Calculated properties

The (112) surface plane of tetragonal MnCu4Te4 (I-42m) was studied in RPBE, where its RPBE adsorption energy of H equals 0.21 eV.